## CoPdNi₂ in No. 160
PBEsol results
total magnetic moment per atom: 0.9 Bohr magnetons per atom